Compound & Space group & Method & Mean linear thermal expansion coefficient at 300 K (full QHA, PBEsol) [×10⁻⁶ K⁻¹] & Fraction of the positive thermal expansion canceled by negative-Grüneisen modes at 300 K (PBEsol) [%] \\
\hline
SnZr$_{7}$ & No. 187 & DFT (PBEsol) & 8.2 & 1 \\